PdAg3, (100) film, about 12 Å thick ({0001} on the underlying hexagonal axes), with Au for the outermost Ag; DFT (PBEsol); electron work function 5.21 eV
YB4 (space group P4/mbm), (101) surface, 3.5 Å film; HSE06 hybrid DFT; electron work function 4.11 eV; vs expt.: YB4 (phase not stated): work function = 3.45 eV (1890 K, effective work function, approximate, thermionic emission)